ordered Zr0.5Ti0.5Ni3 [#194] was studied in DFT-r2SCAN, where its current spin polarization P (majority minus minority) equals 0.00 %, its lowest intraband plasma frequency over all polarization directions equals 2.43 eV, its ħω_p (largest principal component) equals 2.47 eV, its resistivity × mean free path (ρλ) equals 37.3 10⁻¹⁶ Ω m², its minimum ρλ over the transport axes equals 29.8 10⁻¹⁶ Ω m² and its resistivity scaling figure of merit ρ0 × λ (worst axis) equals 42.6 10⁻¹⁶ Ω m².